r2SCAN+rVV10 gives a shorted capacitor of polar (Pca21) HfO2 (001) between Mo(110) electrodes (8 cation planes thick, bcc Mo strained to fit the film, abrupt single-domain model, polarization counted from cubic fluorite, with 1/2 O removed for each outermost cation at its top interface, polarized away from the top interface, at the interface that the polarization points away from) (remark: not checked against measurements) an areal density of O(film)–Mo(electrode) contacts of 11.5 per nm², a shortest contact distance between film O and electrode Mo atoms of 2.12 angstrom, an average contact length d_avg from oxygen in the film to molybdenum in the electrode of 2.21 angstrom, an areal density of Hf(film)–Mo(electrode) contacts of 26.7 per nm², a shortest contact distance between film Hf and electrode Mo atoms of 2.78 angstrom and an average contact length d_avg from hafnium in the film to molybdenum in the electrode of 3.32 angstrom.
r²SCAN predicts that an O atom (bonded to 4 In; 3.79 Å from the defect) at interstitial H (charge -1; as H on metal; nearest metals In at 1.8 Å, In at 2.1 Å, In at 2.4 Å, Zn at 3.0 Å and Zn at 3.1 Å) in amorphous InZnO_x (In/Zn = 2/1) (remark: such values missed their lab check; a learned potential made the glass; usually not the lowest form at this charge) has a C_Q (e²qQ/h) of ¹⁷O of 1.86 MHz and an EFG asymmetry parameter η of 0.55.
HSE06 predicts that the point defect Pdᵢ in ZnSe (zinc selenide) (remark: a lower state may be missing; less sure for a partly filled d or f shell; the host's gap may be too narrow; this method missed its lab check) has a (+/0) level relative to the valence band maximum of 0.83 eV and a (+/0) level's depth below the conduction band minimum of 1.59 eV.
r²SCAN predicts that interstitial hydrogen in amorphous gallium tin oxide (Ga:Sn = 1:1) (averaged over sites, Fermi level at E_C, chemical potential from ½H₂) (remark: a learned potential made the glass; not checked against measurements) has a defect formation energy E^f[X^q] for q = +1 of -1.02 eV and an energy of formation at charge -1, taking only the hydride form for charge -1 of 1.38 eV.
r²SCAN gives N on O's site in monoclinic ZrO2 [P21/c] (on the O site with 3 Zr neighbours at a mean 2.09 Å, net spin 0 μB at charge +1 and 1 μB at charge 0) (remark: one charge is never the lowest (negative U); this method missed its lab check) a (+/0) level relative to the valence band maximum of 1.05 eV and a (+/0) level's depth below the conduction band minimum of 3.10 eV.
PBEsol gives randomly distributed O interstitials in CoSi (cobalt monosilicide) [No. 198] (concentration of 12.0 per 100 lattice sites, magnetic moments initialized parallel) (remark: a cell changed shape, which a film might not allow; not fully relaxed) an approximate Co share of the projected DOS at the Fermi level of 92 %, an approximate Si share of the projected DOS at the Fermi level of 5 % and an approximate O share of the projected DOS at the Fermi level of 4 %.
LC-ωPBE-D3(BJ)/SMD//B3LYP-D4 with no outer waters gives the aqueous conversion of [Y(C2H6O7P2)(H2O)7]⁺ (capped square antiprismatic, singlet, ligand bound by 2 phosphoryl O, protonated at alcohol O and phosphoryl O ×2) to [Y(C2H6O7P2)(H2O)6]⁺ (square antiprismatic, singlet, ligand bound by 2 phosphoryl O, protonated at alcohol O and phosphoryl O ×2) (balanced by liquid water; ligand, in any protonation state: 1-hydroxyethane-1,1-diphosphonate) (remark: not checked against measurements) a ΔG°(25 °C) of -18.7 kJ mol⁻¹.
PBEsol on r2SCAN geometries gives the point defect Pd_Mo in AlMo₃ [No. 223] (remark: not checked against measurements) a heat of solution of palladium (references: bulk Pd and bulk Mo) of 0.85 eV.
ωB97M-V/C-PCM//B3LYP-D4 predicts that the breaking of the Si-N bond by OH⁻(aq) in SiN_x modeled as the cluster Si(OH)₃-NHSiH₃ (associative alternative to the lowest reaction path identified, at 1 M etchant with 4 more explicit waters) (remark: this method missed its lab check; ωB97M-V's Si-N barriers are far below those from measured etch rates) has a maximum Gibbs energy rise from the reactants or any minimum to a later transition state at 25 °C of 68.3 kJ mol⁻¹.
r²SCAN gives a Zn atom (bonded to 3 O; to 4 O without the defect; 2.41 Å from the defect) at an O vacancy holding one H (charge +1; as H on metal; the missing O was bonded to 4 Zn; nearest metals Zn at 1.9 Å, Zn at 1.9 Å, Zn at 2.4 Å, Zn at 3.1 Å and Zn at 3.2 Å) in amorphous InZnO_x (In/Zn = 1/2) (remark: not checked against measurements; a learned potential made the glass; without the cell's charged background, about 0.2 eV higher per unit of positive charge; with the core hole its sign may differ) an initial-state Zn 1s core-level binding energy shift relative to the Zn average in the defect-free film of 0.32 eV and a defect-induced initial-state shift in the Zn 1s binding energy of the same atom of 0.76 eV.
r2SCAN-D4//ωB97X-D3(BJ) gives the gas-phase dissociative ionization e⁻ + MgPh2 → MgPh⁺ + Ph + 2 e⁻ (remark: not checked against measurements) a minimum energy thermochemically required for the reaction at 0 K of 9.43 eV.
B3LYP-D4/C-PCM predicts that the first intermediate in the aqueous cleavage of the B-N bond of B(NH2)2-NHB(NH2)2 (a cluster model of boron nitride) by OH⁻ (3 further explicit waters, etchant at 1 mol/L, associative path; at this point: adduct) has a B–N distance to the leaving group of 1.530 angstrom, a B–O distance to the incoming group of 1.515 angstrom and a new bond–leaving group bond angle of 107 degrees.
r2SCAN ΔSCF on r2SCAN+rVV10 geometries gives a C atom (in C4H13N2Si; bonded to N and 3 C) of the adsorbed product of the step N-SiH2(NHtBu)* + NH2 → N-SiH(NH2)(NHtBu)* + H (earlier: SiH2(NHtBu)2 binds at N-H and loses NHtBu as tBuNH2) on β-Si₃N₄ (0001) facet functionalized with NH₂ at 6.0/nm² and NH at 6.0/nm² (surface coverage 0.67 nm⁻²) (remark: not checked against measurements; the product may have lower forms) a core-level C 1s binding-energy shift (relative to C bonded to N and 3 C in gaseous SiH2(NHtBu)2) of -1.11 eV, an initial-state part of the C 1s shift (relative to C bonded to N and 3 C in gaseous SiH2(NHtBu)2) of -0.33 eV and a final-state (screening) part of the C 1s shift (relative to C bonded to N and 3 C in gaseous SiH2(NHtBu)2) of -0.78 eV.
r2SCAN molecular dynamics gives one impact of a neutral 25 eV Ar atom on single-layer WS₂ nanosheet (normal incidence, on a line 1.08 Å from S at the top and 1.12 Å from W 1.6 Å below the top, slab at 0 K, depth measured down from the highest host atom, negative above it) (remark: one trajectory, not a mean) a depth z of the projectile 1.2 fs into the simulation of -3.57 angstrom, a depth z of the projectile 7.1 fs into the simulation of -2.92 angstrom, a depth z of the projectile 13 fs into the simulation of -2.27 angstrom, a depth z of the projectile 19.2 fs into the simulation of -1.63 angstrom, a depth z of the projectile 26.5 fs into the simulation of -1.00 angstrom and a depth z of the projectile 39.2 fs into the simulation of -0.38 angstrom.
r2SCAN+rVV10//rev-vdW-DF2 predicts that adsorbed Mo(CH₂CHCH₂)₄ on Mo(110) with preadsorbed NH at 9.1 per nm² (A = 1.75 nm²) (remark: the same calculation in rev-vdW-DF2 missed its lab check on clean surfaces; the layer rearranges into a higher form than its reference, and a lower one may exist; the layer has a lower arrangement that the search missed) has a surface binding energy of the adsorbate, E_b (negative if bound) of -1.96 eV and a change in E_ads with respect to the pristine surface (positive = less strongly bound) of 0.99 eV.
HSE06 on r2SCAN+rVV10 geometries predicts that magnesium-doped HfO₂, antipolar orthorhombic phase (Pbca), 6.25% of cation sites doped, 3.12% of oxygen sites vacant as compensation (+2% biaxial strain relative to the polar phase's (111) plane, lowest-energy orientation for this phase, one Hf₃₀Mg₂O₆₂ SQS cell) (remark: not checked against measurements) has an energy referenced to the polar Pca21 film of 4.3 meV per formula unit.